Task: estimate the r²SCAN result for HfCuNaSe₂S in Cmcm, orthorhombic.
Answer: calculated VBM–CBM gap 0.69 eV

Task: estimate the r2SCAN+D4 result for P₂Se₂S in P1, triclinic.
Answer: frequency of the lowest Γ-point optical mode 41 1/cm and wavenumber of the highest vibrational mode at the Brillouin zone center with TO–LO splitting 468 1/cm

Q: What does r²SCAN give for CaPbLaF7 in Imm2?
A: The crystal density is 6.08 g cm⁻³ and the cohesive energy (E_coh) is 5.30 eV/atom.

Task: estimate the r²SCAN result for ordered LaIn₀.₅Ga₀.₅O₃ in P2₁/c, monoclinic.
Answer: net magnetization 0.00 μ_B/atom